DFT results

- gaseous Ti(OH)4, name: tetrahydroxotitanium: ωB97M-V without VV10//ωB97X-D3(BJ) electric dipole moment 0.01 D
- amorphous InGaZnO4 of low density (5.24 g/cm³), O atom (bonded to 2 In and 1 Ga; 3.81 Å from the defect) at an O vacancy holding one H (charge -1; as H on metal; the missing O was bonded to 1 In, 1 Ga and 1 Zn; nearest metals In at 1.5 Å, Ga at 1.7 Å, Zn at 1.9 Å, Zn at 3.4 Å and Zn at 3.4 Å): r2SCAN (remark: such values missed their lab check; a learned potential made the glass; metals trap two of the electrons, and in HSE06 such forms are almost never as stable as charge +1) ¹⁷O QCC (C_Q) 5.37 MHz, quadrupole asymmetry parameter η 0.66
- 2H-WS2 (P63/mmc), interstitial aluminum: G₀W₀@r2SCAN + r2SCAN+rVV10 relaxation energies (remark: a lower state may be missing; not converged with the cell's size; not checked against measurements) (+2/+1) double donor level above the valence band 0.20 eV
- monoclinic HfO2, nitrogen dopant on an oxygen site, charge +2, spin 1/2, on the O site with 3 Hf at a mean 2.08 Å, about C1 symmetry, nucleus: N with 1 O at 1.39 Å and 2 Hf at 2.14 to 2.24 Å, part of the defect and with the most spin: DD-PBE0 on HSE06 geometries isotropic part of the nitrogen-14 hyperfine tensor 32.3 MHz, b(¹⁴N) in A∥ = a + 2b 40.2 MHz, C_Q(¹⁴N) -7.09 MHz, Voronoi spin population of the atom 0.777 electrons
- elementary step MoOCl3* + * → MoOCl2* + Cl* on Mo3Si(110) with Si termination: optB88-vdW//rev-vdW-DF2 (remark: this method puts whole depositions too far uphill) reaction energy relative to isolated adsorbed species, without coadsorbate interactions -0.19 eV
- HCOOH adsorbed on amorphous SiO2 with 4.1 Si-CH3 per nm², coverage 0.69 per nm², intact: rev-vdW-DF2//r2SCAN+rVV10 (remark: not checked against measurements; one small patch, and a learned potential made the glass; at best metastable, as a reacted form is lower in r2SCAN+rVV10) ΔE_ads (negative means binding) -0.48 eV
- 4H-SiC (P63mc), vacancy-mediated germanium diffusion on the silicon sublattice, path: the lowest for long-range travel within one plane, charge -2: PBEsol (remark: the pair may not be bound; not checked against measurements) E_m 2.83 eV
- an O vacancy near the interface of amorphous SiO2 on amorphous InGaZnO4, 5.9 Å into the amorphous SiO2 from interface 2, total charge 0, reaction: Si-Si + a free H atom → Si• + H-Si, or a bridge of H: LC-ωPBE (remark: one path at one site in one model; not checked against measurements) energy of the initial state relative to the neutral site alone and a free H atom 0.04 eV, energy of the transition state relative to the neutral site alone and a free H atom 0.13 eV
- imidazole adsorbed on diamond(100)-(2×1), with one H on each dimer atom, coverage 0.99 per nm², intact: r2SCAN+rVV10 (remark: not checked against measurements) ΔE_ads (negative means binding) -0.38 eV
- reaction cyclo[C(CH3)(SiH)CHCHCHCH]* → (MeCp)* + SiH* on Sc/Si-terminated ScSi(010) (axes c < a < b): RPBE//rev-vdW-DF2 (remark: not checked against measurements; the program warned about an electronic state) reaction energy relative to isolated adsorbed species, without coadsorbate interactions -1.62 eV
- RuO4 adsorbed on the Ru(10-15) surface precovered with 8.9 × 10^14 O atoms/cm², periodic surface cell of 1.35 square nanometres: optB88-vdW//rev-vdW-DF2 (remark: the same calculation in rev-vdW-DF2 missed its lab check on clean surfaces; the layer rearranges into a higher form than its reference, and a lower one may exist; it may split as it lands; the search may have missed a lower arrangement of the layer) change in adsorption energy relative to the clean surface (positive = weaker binding) 2.77 eV
- P on the Si sublattice at the (011) twin in C54 TiSi2, 3.53 at./nm² of solute, a < b < c: PBEsol + Landauer transport (remark: the same calculation in r2SCAN missed its lab check on pure metals' clean boundaries; the solute hardly binds there; the solute's site lies off the boundary plane; may not be converged) RA_doped − RA_clean 0.175 fΩ m², area-normalized resistance 0.958 fΩ m², mean probability of electron backscattering at the interface 36.9 %, Landauer conductance per unit cross-sectional area 0.3855 ×10¹⁵ S/m²
- amorphous 1:3:2 indium-gallium-zinc oxide, Ga atom (neighbours O at 1.85, 1.86, 1.88 and 1.90 Å; nearest metal Zn at 2.83 Å; 4.6 Å from the defect) at an O vacancy (charge +1; the missing O was bonded to 1 In and 2 Ga; nearest metals In at 2.1 Å, Ga at 2.1 Å, Ga at 2.8 Å, Ga at 3.2 Å and Ga at 3.3 Å): r2SCAN (remark: not checked against measurements; a learned potential made the glass; it may ionize in a larger cell; this method's Ga and In couplings were 30 to 70% too small in two measured radicals; the isotropic part lacks core polarization; this form is never the stable one in HSE06) ⁶⁹Ga isotropic HFC constant 172 MHz, smallest-magnitude principal value of the ⁶⁹Ga hyperfine tensor 167 MHz, ⁶⁹Ga hyperfine principal value (intermediate in magnitude) 168 MHz, ⁶⁹Ga hyperfine coupling A_zz (largest-magnitude principal value) 181 MHz
- native oxide of tungsten, modeled as amorphous WO3 with 4.1 OH per nm², reaction O-H* + Hf(MeCp)2Me(OMe) → O-Hf(MeCp)2(OMe)* + CH4 (Hf(MeCp)2Me(OMe) = methoxo(methyl)bis(methylcyclopentadienyl)hafnium), supercell area 1.46 nm², p_gas = 10 Pa: transition-state theory on optB88-vdW//r2SCAN+rVV10 (remark: r2SCAN+rVV10 missed its lab check on sticking probabilities; an approximate top, which may be no true saddle; one patch of a glass that a learned potential made) log10 of the rate constant from the adsorbed state in s⁻¹ at 250 °C 10.7
- amorphous indium gallium oxide with an atomic In:Ga ratio of 1:2, In atom (neighbours O at 2.11, 2.15, 2.15 and 2.24 Å; nearest metal Ga at 3.08 Å; 2.11 Å from the defect) with the most spin in its sphere at an O vacancy (charge +1; the missing O was bonded to 1 In and 3 Ga; nearest metals Ga at 2.1 Å, In at 2.1 Å, Ga at 2.2 Å, Ga at 2.4 Å and Ga at 3.2 Å): HSE06 on r2SCAN geometries (remark: not checked against measurements; a learned potential made the glass; it may ionize in a larger cell; this method's Ga and In couplings were 30 to 70% too small in two measured radicals; the isotropic part lacks core polarization; this form is never the stable one in HSE06) ¹¹⁵In Fermi contact hyperfine coupling 4387 MHz, ¹¹⁵In HFCC (smallest-magnitude principal component) 4313 MHz, intermediate-magnitude principal value of the ¹¹⁵In hyperfine tensor 4314 MHz, largest-magnitude principal value of the ¹¹⁵In hyperfine tensor 4535 MHz
- Si-I, substitutional zinc atom, charge 0, spin 1, about C3v symmetry, nucleus: Si with 4 Si at 2.36 to 2.37 Å, 5.94 Å from the atom with the most spin, mean of 6 alike: PBEsol on HSE06 geometries (remark: the ground state is unsure; sensitive to the k-mesh; the isotropic part lacks core polarization) isotropic ²⁹Si hyperfine parameter A_iso -4.88 MHz, A_dip(²⁹Si) (A∥ = A_iso + 2A_dip) -1.93 MHz
- AlN (P63mc), In on Al's site at the threading screw (c-type) dislocation, Burgers vector [0001], line along [0001], lowest core structure found, one defect per 10.0 Å of line: HSE06 on r2SCAN geometries (remark: not checked against measurements) equilibrium charge state q at the dislocation core for E_F = E_VBM + E_g/2 0.00 e, most stable charge state in the bulk with the Fermi level at mid-gap 0.00 e, ε(0/-2) − E_VBM,bulk at the core 3.61 eV
- WCl5/W(110): r2SCAN+rVV10//rev-vdW-DF2 (remark: the same calculation in rev-vdW-DF2 missed its lab check; some starts fell apart, so it may be short-lived) binding energy to the surface (negative if bound) -6.14 eV, formation energy w.r.t. W(s) + HCl(g) + H2(g) -6.90 eV
- gas-phase reaction WO2I2 + H2 → WO2HI + HI: PBE0-D3(BJ) (remark: not checked against measurements) ΔH^‡ at 298 K for one step, referenced to isolated reactants 133.9 kJ/mol, activation entropy ΔS‡ at 298 K and 1 bar, elementary step, referenced to the isolated reactants -112 J/(mol K)
- gas-phase reaction SiCl3(NH2) → SiCl3 + NH2: CCSD(T)//PBE0-D3(BJ) (remark: not checked against measurements) bond dissociation enthalpy at 298 K 457.7 kJ/mol
- bond scission in CH2* yielding CH* + H* on Si-terminated CoSi2(111) after adsorption of an additional 16.1 Si atoms nm⁻², periodic surface cell of 1.12 square nanometres: rev-vdW-DF2 (remark: this method missed its lab check on clean surfaces' barriers) activation energy from the adsorbed reactant 1.70 eV, reverse activation energy relative to the separately adsorbed products 1.12 eV, TS energy shift, covered minus clean surface, gas-referenced 0.65 eV
- gas-phase reaction TaCl2(NMe2)3 → TaCl2(NMe2)2 + NMe2: a collision-limit estimate on r2SCAN-D4//PBE0-D3(BJ) (remark: not checked against measurements) log10 k_∞ (s⁻¹), upper bound, 200 °C -9.9, log10 k_∞ (s⁻¹), upper bound, 300 °C -4.8, log10 k_∞ (s⁻¹), upper bound, 400 °C -1.2
- amorphous HfO2 on amorphous InGa3Zn2O8, O atom (bonded to 1 Ga at 1.75 Å, 1 Zn at 2.00 Å and 1 In at 2.08 Å; 3.0 Å from the defect's centre; 1.8 Å into the amorphous InGa3Zn2O8 from the interface) at an O vacancy with added F (charge +1; 0.8 Å into the amorphous InGa3Zn2O8 from the interface) in a stack: r2SCAN ΔSCF on HSE06 geometries (remark: atoms' shifts narrowly missed their lab check; one small model of the interface; includes a wider rearrangement of the stack) ΔBE (O 1s, same atom, with defect minus without) 0.42 eV
- Nb-substituted SrTiO3 perovskite (2 Nb replacing Ti, 1 Sr vacancy, 8-f.u. cell), lowest-energy configuration found, zero stress, space group P2, pseudocubic axes a ≤ b ≤ c, single-domain response at 0 K and constant strain: r2SCAN+rVV10 with PBEsol's Born charges and ε∞ (remark: this method missed its lab check; a very soft mode makes the permittivity uncertain along one axis; the cell is polar, so this may be a frozen ferroelectric's response; omits the quantum motion that keeps real SrTiO3 non-polar) static relative permittivity ε_r (lowest principal value) 81.8, intermediate principal static dielectric constant 269, ε_static (largest eigenvalue) 436